Simulation summary

formula	symmetry	system	method	remark	result
amorphous InGaZnO4 of low density (5.24 g/cm³)	-	In atom (neighbours O at 2.10, 2.11, 2.12, 2.18 and 2.37 Å; nearest metal Zn at 3.05 Å; 5.3 Å from the defect) at an O vacancy (charge +1; the missing O was bonded to 3 In and 1 Zn; nearest metals In at 1.6 Å, In at 2.0 Å, In at 2.8 Å, Zn at 2.8 Å and Zn at 3.3 Å)	HSE06 on r2SCAN geometries	not checked against measurements; a learned potential made the glass; this method's Ga and In couplings were 30 to 70% too small in two measured radicals; the isotropic part lacks core polarization; this form is never the stable one in HSE06	isotropic ¹¹⁵In hyperfine coupling 50.4 MHz; principal ¹¹⁵In hyperfine value (smallest in size) 46.7 MHz; principal ¹¹⁵In hyperfine value (middle in size) 47.0 MHz; principal ¹¹⁵In hyperfine value (largest in size) 57.6 MHz
bare Ru(0001) surface	-	O atom (bonded to O, and to Ru of the surface) of intact adsorbed O2, surface coverage 0.99 nm⁻²	PBEsol ΔSCF on r2SCAN+rVV10 geometries	not checked against measurements; at best metastable, as a reacted form is lower	core-level O 1s binding-energy shift (relative to O bonded to 2 H in gaseous H2O, after adding the adsorbate-free surface's work function) -4.22 eV
Ru-Al compound RuAl	Pm-3m, No. 221	(4 3 -1) surface plane, off-cut from (110), not reconstructed	LDA on rescaled PBEsol geometries	not checked against measurements	work function 4.92 eV
wurtzite GaN with Lu on 16.7% of the cation sites	-	(0001) film at +3% biaxial strain, one quasi-random Ga40Lu8N48 cell	r2SCAN+rVV10	-	mean Born effective charge of Ga (perpendicular to c) 2.72 e; mean Born effective charge of Ga (along c) 2.80 e; mean Born effective charge of Lu (perpendicular to c) 2.80 e; mean Born effective charge of Lu (along c) 3.40 e; mean Born effective charge of N (perpendicular to c) -2.73 e; mean Born effective charge of N (along c) -2.90 e
β-Ga2O3	C2/m	Mg on Ga's site, in its lowest form at each charge	DFT-r2SCAN	not checked against measurements	relaxation volume (charge -1, Fermi level at the valence band top) 3.1 Å³; relaxation volume (charge -1, Fermi level at the conduction band bottom) -4.1 Å³; slope of the formation energy with tensile biaxial strain in the (001) plane (charge -1, Fermi level at the valence band top) -54 meV/%; slope of the formation energy with tensile strain under uniaxial stress along [100] (charge -1, Fermi level at the valence band top) -16 meV/%
tetragonal (P42/nmc) HfO2 with uncompensated vacancies on 4.69% of the O sites	-	stress-free, Hf32O61 cell	r2SCAN+rVV10	the cell is held, and may deform if free	mean Born effective charge of Hf 5.14 e; mean Born effective charge of O -2.70 e
lanthanum gold silicide LaAu2Si2	I4/mmm, No. 139	r²SCAN geometry	r2SCAN + Boltzmann transport with a constant mean free path	this method missed its lab check	ordinary weak-field Hall coefficient at 295 K (negative if electron-like) (field along a) 4.16 ×10⁻¹⁰ m³/C; ordinary weak-field Hall coefficient at 295 K (negative if electron-like) (field along c) 1.90 ×10⁻¹⁰ m³/C; ordinary weak-field Hall coefficient at 295 K (negative if electron-like) (averaged over directions) 3.41 ×10⁻¹⁰ m³/C
bare (110) face of NiAl	-	C atom (bonded to 3 H and C; one of 3 alike) of intact adsorbed GaEt3, surface coverage 1.08 nm⁻²	r2SCAN on r2SCAN+rVV10 geometries	at best metastable, as a reacted form is lower	Bader charge of C (ground state) -0.02 e; Bader charge of C (with the core hole, counting its charge) -1.11 e; adsorbate's gain of Bader electrons with the core hole (which overstates the charge transfer) 0.46; range of the initial-state C 1s shifts over the like atoms (highest less lowest) 0.23 eV